Holes in HgC4N3H5Cl2 (space group P21/m) was studied in r2SCAN + SOC, where its Seebeck coefficient (1e+18 cm⁻³ doping, 900 K) equals 802 μV K⁻¹, its Seebeck coefficient (1e+19 cm⁻³ doping, 900 K) equals 604 μV K⁻¹, its Seebeck coefficient (1e+20 cm⁻³ doping, 900 K) equals 406 μV K⁻¹ and its Seebeck coefficient (1e+21 cm⁻³ doping, 900 K) equals 215 μV K⁻¹.